Simulation summary

Task: estimate the G0W0 from HSE06 result for γ-InSe (start: HSE06).
Answer: smallest direct quasiparticle gap from G0W0 on top of HSE06 1.42 eV and difference between the lowest direct and fundamental band gaps (E_dir − Eg) from G₀W₀ on top of HSE06 0.00 eV
Experiment gives it a smallest direct gap of 1.35 eV (rhombohedral).

Q: What does r²SCAN give for hexagonal Mn2Ni2GeAs (P-6m2, #187)?
A: The magnetic moment per atom is 0.00 μB/atom.

Q: What does r²SCAN+U give for GdFeTiO5 (Pbam)?
A: The volume is 11.7 Å³/atom.

Task: estimate the r²SCAN+rVV10 result for hexagonal NaBaBi (P-62m, #189).
Answer: modulus of elasticity in shear 19 GPa and E-modulus 46 GPa

Task: estimate the r²SCAN+U result for trigonal YbCrTeO6 (P-31c, #163).
Answer: max. atomic moment 2.38 Bohr magnetons and net magnetization 0.00 T

Task: estimate the r²SCAN result for cubic AgTaKr2Cl6 (Fm-3m, #225).
Answer: magnetic moment per atom 0.00 μB/atom

Q: What does HSE06 give for Y2Mg3N4 (P3m1)?
A: The calculated minimum vertical gap between the valence and conduction bands is 2.74 eV.

Q: What does r²SCAN+U give for Fe9Cr3O16 (C2/m)?
A: The magnetic moment per atom is 0.29 μB/atom.

Q: What does r²SCAN+U give for orthorhombic Cs3FeO4 (P212121, #19)?
A: The formation enthalpy is -1.51 eV per atom.

Task: estimate the r²SCAN+U fit to orders, Monte Carlo result for monoclinic Mn2VO3(PO4) (Cm, #8).
Answer: Curie temperature TC by total-energy mapping 48 K

Task: estimate the r²SCAN result for tetragonal AcFe2P2 (I4/mmm, #139).
Answer: formation enthalpy -0.87 eV per atom

Q: What does r²SCAN+rVV10 give for CaLa2Se4 (I-42d)?
A: The modulus of elasticity in shear is 33 GPa and the E-modulus is 85 GPa.

Task: estimate the PBE result for rhombohedral RbZn4Sb3 (R-3m, #166).
Answer: volume 28.3 Å³/atom

Task: estimate the diffusion Monte Carlo on cohesion (with LDA's fixed nodes, against r²SCAN+rVV10) result for monoclinic RbSb (P21/c, #14).
Answer: change in cohesive energy on going from DFT to diffusion QMC -0.12 eV per atom

Q: What does r²SCAN+rVV10 give for orthorhombic Hf2OSeS2 (Pmm2, #25)?
A: The volume is 20.7 Å³/atom.

Task: estimate the r²SCAN+rVV10 result for monoclinic ReIrSi2 (P21, #4).
Answer: modulus of elasticity in shear 85 GPa and E-modulus 224 GPa